First-principles data

Crystal  Symmetry  experiment  Functional  Remark  Compression modulus [GPa]
germanium  P4<sub>3</sub>2<sub>1</sub>2  bulk modulus = 76 GPa (Ge-III, st12, pressure derivative fixed at 5, compression)  Tersoff (force field)  -  33
In3PAs2  P-3m1  -  PBEsol  -  75
LiLuSeS  P1  -  r²SCAN  -  50
ordered Ta<sub>0.5</sub>Nb<sub>0.5</sub>V<sub>5</sub>  C2/m  -  PBEsol  -  194
KInF3  R-3  -  r²SCAN  -  35
WPd<sub>5</sub>Pt<sub>3</sub>  Imm2  -  PET-OMAD-S (machine-learned potential)  -  233
Ca2Zn2CuAl  Cmcm  -  PET-MAD-S 1.6 (machine-learned potential)  -  55
Mn<sub>2</sub>SbVO<sub>6</sub>  P2<sub>1</sub>/c  -  MACE-MPA-0 (machine-learned potential)  not the ground state  170
ZrIrGe  Pnma  -  r²SCAN  -  200
Ti<sub>3</sub>CoRu<sub>2</sub>Si<sub>3</sub>  Amm2  -  SevenNet-0 (machine-learned potential)  -  193
ordered Hf<sub>2.5</sub>Zr<sub>0.5</sub>ZnP  Cm  -  PET-OMAD-S (machine-learned potential)  -  119
AgHg2AlTe4  I-42m  -  HSE06  -  43
La<sub>2</sub>Co<sub>7</sub>PtSi<sub>2</sub>  C2/m  -  MACE-MPA-0 (machine-learned potential)  -  132
SrCa<sub>2</sub>O<sub>3</sub>  P-3m1  -  MACE-MPA-0+D3(BJ) (machine-learned potential)  -  106
Ti<sub>2</sub>Pd<sub>3</sub>Ag  P4/mmm  -  EAM (force field)  -  127
Ti2NbMo3  Amm2  -  PBEsol  -  200
Li<sub>2</sub>BaSiSTe<sub>2</sub>Se  Cm  -  PBEsol  -  30
Cd2Sc3Ag  P4/mmm  -  MACE-MPA-0 (machine-learned potential)  -  66
melilite-type Sr<sub>2</sub>CdGe<sub>2</sub>OS<sub>6</sub>  -  -  HSE06  -  43
Fe6CoNi3  P4mm  -  PBEsol  -  201
SrPb<sub>2</sub>O<sub>2</sub>Cl<sub>2</sub>  C2/m  -  rVV10  -  29
K2AgSb  Cmcm  -  SevenNet-l3i5 (machine-learned potential)  -  16
RbScTe<sub>2</sub>  R-3m  -  PET-OMat-S (machine-learned potential)  -  29
NaFeP  P4/nmm  -  PBEsol  -  55